At the DFT-r2SCAN level, Cu6 Ge1 Pd12 (R-3) shows a shortest Pd–Cu distance of 2.65 Å, a smallest palladium–palladium separation d_min of 2.66 Å and a shortest Pd–Ge distance of 2.71 Å. According to DFT-r2SCAN, La3Ni7Zn2 (R-3m) has a volume per atom of 15.8 Å3/atom. According to r2SCAN+U, Cr1 Na2 O4 Rb1 (I-42m) has an electric field gradient (EFG) V_zz at oxygen nuclei of -4.34 ×10²¹ V/m², an electric field gradient asymmetry η at the oxygen nucleus of 0.80, a size of the O NMR quadrupolar coupling C_Q of 2.69 MHz and a highest NQR transition frequency for O of 0.735 MHz. At the r2SCAN+U+rVV10 level, NaFe2(SO3)2(OH)·H2O (P-1) shows a CB effective mass m_n* within the layers of 3.5 m₀, a density of states effective mass for electrons of 6.2 m₀, a 300 K effective density of conduction-band states N_C of 3.9e+20 per cm³, an energy separation to the next conduction band of the same spin of 0.11 eV, a separation between the spin-up and spin-down conduction band minima of 0.40 eV and an effective mass (holes) of 26 m₀. When CsPbBr3 (Pnma) is measured, the Young's modulus is 15.8 GPa, the density is 4.87 g/cm³ (orthorhombic, 300 K) and the bulk modulus is 15.5 GPa. At the r2SCAN+rVV10 level, orthorhombic CsPbBr3 shows a rigidity modulus of 8.7 GPa, an E of 22.7 GPa, a Poisson ratio of 0.30, a theoretical density of 5.23 g/cm^3, an inverse volume compressibility of 18.7 GPa and a universal anisotropy of 0.36. According to r2SCAN+rVV10, Te3 V1 (Cmcm) has a plasma frequency of 2.48 eV, an rms band velocity at the Fermi level of 3.98 ×10⁵ m/s, an electrical resistivity times electron MFP of 34.4 ×10⁻¹⁶ Ω m², a plasma frequency along the direction where it is lowest of 1.24 eV, a highest plasma frequency ω_p in any direction of 3.90 eV and a figure of merit ρλ along the optimal transport axis of 15.0 ×10⁻¹⁶ Ω m². According to r2SCAN+rVV10, C12H11Cl3N3Ru (P-1) has a magnetization M of 0.03 μB/atom. According to DFT-r2SCAN, F6 Li1 Sb1 (R-3) has an elastic modulus c15 of -0.1 GPa. At the DFT-r2SCAN level, Nb6 Ni6 Ta1 (R-3m) shows a smallest nickel–nickel separation d_min of 2.41 Å, a shortest Ta–Ni distance of 2.54 Å, a smallest niobium–niobium separation d_min of 2.60 Å and a shortest Nb–Ni distance of 2.68 Å. At the r2SCAN+rVV10 level, CuC10N4H4S4Cl2 (P-1) shows an elastic modulus c11 of 21.3 GPa, an elastic modulus c12 of 11.0 GPa, an elastic modulus c13 of 15.1 GPa, an elastic modulus c22 of 38.0 GPa, an elastic modulus c23 of 15.6 GPa and an elastic modulus c33 of 62.9 GPa. At the DFT-r2SCAN level, Ga3 Ru1 Ti2 (P6_3/mmc) shows an average Bader charge of Ti of 1.21 e, an average Bader charge of Ru of -1.42 e and an average Bader charge of Ga of -0.33 e. According to r2SCAN+rVV10, B1 F5 Sn1 (Cc) has a CBM effective mass of 1.50 m₀. According to r2SCAN+rVV10, Ge5 Te6 (C2/m) has an occupied Te 5p band centre relative to E_F of -2.82 eV. According to DFT-HSE06, Br6 Sr1 Tb1 Tl1 (P-31c) (remark: 4f levels left out) has a calculated electronic band gap of 4.55 eV. According to r2SCAN+U, Fe1 O24 P6 Ti3 (R3) has an O 2p PDOS per atom integrated over occupied states of 4.9 and an occupied O 2p band center relative to the valence band maximum of -2.87 eV. According to DFT-r2SCAN, Au6 In1 Sb1 (P4/mmm) has an average QTAIM atomic volume of Au of 19.5 Å³, an average QTAIM atomic volume of In of 15.2 Å³ and an average QTAIM atomic volume of Sb of 19.9 Å³. According to r2SCAN+rVV10, Cs2PaI8 (C2/m) has a total spin mag. moment incl. SO coupling of 0.05 μB per formula unit. According to DFT-r2SCAN, Ni3 P2 Sc1 (C2/m) has an elastic modulus c11 of 322 GPa, an elastic modulus c12 of 120 GPa, an elastic modulus c13 of 132 GPa, an elastic modulus c22 of 296 GPa, an elastic modulus c23 of 133 GPa and an elastic modulus c33 of 255 GPa. At the DFT-r2SCAN level, Al1 Ni7 (Fm-3m) shows a rigidity modulus of 97.9 GPa, an E of 252 GPa, a Poisson ratio of 0.29, a theoretical density of 8.45 g/cm^3, an inverse volume compressibility of 195 GPa and a universal anisotropy of 1.1. According to DFT-r2SCAN, Be3 O8 P2 (C2/c) has an average Bader charge of Be of 1.77 e, an average Bader charge of P of 3.91 e and an average Bader charge of O of -1.64 e. According to DFT-r2SCAN, F6 Li2 Zr1 (C2/c) has an elastic modulus c46 of 7.1 GPa. At the DFT-r2SCAN level, ThPtH (P21/m) shows an average QTAIM atomic volume of Th of 20.3 Å³, an average QTAIM atomic volume of Pt of 24.9 Å³ and an average QTAIM atomic volume of H of 6.8 Å³. At the DFT-r2SCAN level, In1 La2 Ru1 (Amm2) shows a reflectance at 450 nm of 55 %, a reflectance at 550 nm of 58 %, a reflectance at 633 nm of 57 % and a reflectance at 650 nm of 57 %. At the r2SCAN+U level, Cu3 La1 O12 Pd4 (Im-3) shows a Cu magnetic moment of 0.64 Bohr magnetons, a Pd magnetic moment of 0.09 Bohr magnetons and an O magnetic moment of 0.07 Bohr magnetons. At the DFT-r2SCAN level, Co2 Fe1 Ti1 (Fm-3m) shows an elastic modulus c11 of 291 GPa, an elastic modulus c12 of 124 GPa and an elastic modulus c44 of 121 GPa. At the DFT-r2SCAN level, BaMg5Si2 (Immm) shows a Ba 5p PDOS per atom integrated over occupied states of 6.0, an occupied Ba 5p band centre relative to E_F of -14.10 eV, a Si 3p PDOS per atom integrated over occupied states of 4.4 and an occupied Si 3p band centre relative to E_F of -2.60 eV. According to DFT-r2SCAN, Cu1 Pd5 Pt2 (Immm) has a calculated energy gap including spin-orbit interaction of 0.00 eV. According to DFT-r2SCAN, Mg2 S4 Zr1 (P4_122) has an average QTAIM atomic volume of Mg of 6.1 Å³, an average QTAIM atomic volume of Zr of 12.4 Å³ and an average QTAIM atomic volume of S of 31.8 Å³. According to DFT-r2SCAN, B1 C1 Hf4 S2 (P2/m) has a volume-normalized absorption cross section of a small nanosphere in water (400–700 nm) of 17 μm²/μm³ and a volume-normalized absorption cross section of a small nanosphere in water (700–1350 nm) of 7.7 μm²/μm³. At the DFT-r2SCAN level, Nb1 Pt1 Ti2 (Ama2) shows an E_form of -0.65 eV atom⁻¹. According to r2SCAN+rVV10, C11H8N2 (P-1) has a C 2p PDOS per atom integrated over occupied states of 2.8, an occupied C 2p band center relative to the valence band maximum of -4.46 eV, a H 1s PDOS per atom integrated over occupied states of 0.7, an occupied H 1s band center relative to the valence band maximum of -5.05 eV, a N 2p PDOS per atom integrated over occupied states of 3.5 and an occupied N 2p band center relative to the valence band maximum of -3.14 eV. At the r2SCAN+U level, K4 Nb3 O12 U1 (Im-3m) shows an average Bader charge of K of 0.84 e, an average Bader charge of U of 2.86 e, an average Bader charge of Nb of 2.88 e and an average Bader charge of O of -1.24 e.